- GaMnSr2O5 (Fmmm, no. 69): DFT-r2SCAN mean Mn spin magnetic moment including the spin polarization it induces 3.88 μ_B
- Dy2NiMnO6 (P21/c): r²SCAN+U mean Ni spin magnetic moment including the spin polarization it induces 2 μ_B, mean Mn spin magnetic moment including the spin polarization it induces 3 μ_B
- AcMo3B4O12 (R32, no. 155): r²SCAN+U mean Mo spin magnetic moment including the spin polarization it induces 3 μ_B
- Sn2MnO6 (P4_2/mnm, no. 136): r²SCAN+U mean Mn spin magnetic moment including the spin polarization it induces 3 μ_B
- MnMgKBr6 (P-31c, no. 163): DFT-r2SCAN mean Mn spin magnetic moment including the spin polarization it induces 3.99 μ_B
- TiNiK2S4 (C2/c, no. 15): r²SCAN+rVV10 mean Ni spin magnetic moment including the spin polarization it induces 2 μ_B
- CoRhTe4 (P21/c): DFT-r2SCAN mean Co spin magnetic moment including the spin polarization it induces 1.85 μ_B
- RbGd(NH2)4 (C2/c): DFT-r2SCAN mean Gd spin magnetic moment including the spin polarization it induces 7 μ_B
- Ba3Mn2ScO9 (P63/mmc): DFT-r2SCAN mean Mn spin magnetic moment including the spin polarization it induces 2.49 μ_B
- Co2SiO4 (cobalt orthosilicate) (Fd-3m, no. 227): r²SCAN+U mean Co spin magnetic moment including the spin polarization it induces 3 μ_B
- double perovskite IrMgNd2O6: DFT-r2SCAN mean Ir spin magnetic moment including the spin polarization it induces 1 μ_B
- 1:2 ordered perovskite barium cobalt tantalate: r²SCAN+U mean Co spin magnetic moment including the spin polarization it induces 3 μ_B